First-principles data

* Zr5B6 (space group Cmmm): DFT (r2SCAN) NN B–B separation 1.85 Å, nearest-neighbour bond length d(Zr–B) 2.52 Å
* Y3ScIn12 (space group P4/mmm): DFT (r2SCAN) ρλ figure of merit along the worst transport axis 12.7 ×10⁻¹⁶ Ω m²
* Ti2SbSe2 (space group R-3m): r2SCAN+rVV10 net spin moment 0.00 μB/atom
* In3Mg2Sr3 (space group Immm): DFT (r2SCAN) R(450 nm) 58 %, R(550 nm) 61 %, R(633 nm) 62 %, R(650 nm) 61 %
* Ba2Ir3PdSn4 (space group P-4m2): DFT (r2SCAN) spectral width of the indefinite-permittivity range 0.00 eV, interband ε2 averaged over 800–2500 nm 37
* Al2Ca5O14Si3 (space group C2/c): DFT (r2SCAN) energy above the convex hull 57 meV per atom, cohesive energy Ec 6.24 eV/atom, mass per unit volume 3.74 g cm⁻³
* YBiTeO6 (space group P-31c): DFT (r2SCAN) average atomic basin volume of yttrium from Bader analysis 12.7 Å3, average atomic basin volume of bismuth from Bader analysis 18.5 Å3, average atomic basin volume of tellurium from Bader analysis 8.6 Å3, average atomic basin volume of oxygen from Bader analysis 14.8 Å3
* Ca2CuIn (space group P4/mmm): DFT (r2SCAN) formation energy from the elements -0.27 eV/atom